DFT results

Experimentally, Sb (amorphous, IV explosive) has a formation enthalpy of 2.54 kcal/mol (298 K). When rhombohedral Sb (R-3m) is calculated with r2SCAN+D4, the ΔEf is 0.0 eV per atom.

We ran HSEsol on Be7HgSn8Sb16 (I-4) and found that its ΔEf is 0.0 eV per atom.

We ran r2SCAN, from the Fermi surface on Gd2MgIr2 (Immm, No. 71) and found that its mean plasma frequency is 3.44 eV.

We ran r2SCAN on Mn3FeGe2 (Cm) and found that its calculated density is 7.39 g/cm^3, its cohesive energy Ec is 3.76 eV per atom and its DOS at the Fermi level is 0.426 per eV per atom.

We ran r2SCAN+rVV10 on a neutral La vacancy in LaPdBi (F-43m) (La-rich) and found that its energy of formation is 4.6 eV.

When the (1 0 1) Ti4VSi3 surface (I4/mcm, No. 140) is calculated with BEEF-vdW, on RPBE's structures, the H adsorption energy (BEEF-vdW) is -1.06 eV, the BEEF-vdW adsorption energy of OH is -2.34 eV and the BEEF-vdW adsorption energy difference E_ads(H) − E_ads(OH) is 1.29 eV.

We ran r2SCAN linear response on FeNi4 (Cmmm, No. 65) (transition: Curie) and found that its mean-field Curie temperature from linear-response theory is 1760 K, its Curie-Weiss temperature from linear response is 1760 K and its width of the magnon spectrum calculated by linear response is 216 meV.

We ran DD-RSH-CAM with spin-orbit coupling on K3SbS4 (Cmc21, No. 36) and found that its computed difference between the lowest direct and fundamental band gaps (E_dir − Eg) in DD-RSH-CAM is 0.00 eV.

When Zn7Ru(O2)8 (R-3) is calculated with r2SCAN, the atomic volume is 10 Å^3/atom.

When Ba11Sr4LaO16 (I4/mmm, No. 139) is calculated with r2SCAN0, the net magnetic moment μ is 0.0 μB per atom.

We ran r2SCAN on Zr3PbC (Pnma, No. 62) (slab: large) (remark: −4.13 eV on another face) and found that its r²SCAN adsorption energy of O is -3.751 eV.

When the (1 0 0) Hf2Ti3Si4 surface (P41212, No. 92) is calculated with r2SCAN, the γ_surf is 2.3 J m-2.

When GdBiSe3 (R3m) is calculated with HSE06, the computed minimum vertical gap between the valence and conduction bands is 1.59 eV.

We ran r2SCAN on Ta5GeSi2 (I4/mcm, No. 140) and found that its ΔEf is -0.6 eV per atom.

When Sc8As3Se4 (C2/m) is calculated with r2SCAN, the particle elongation (Gibbs–Wulff construction) is 1.04, the ECS flatness is 1.03, the Wulff-averaged surface energy is 0.645 J m-2, the formation energy of a 5 nm nanoparticle is -1.483 eV per atom and the sphericity of the Wulff shape is 0.81.

When Ca4YTe5 (I4/mmm, No. 139) is calculated with r2SCAN+rVV10, the bulk elastic modulus is 47 GPa.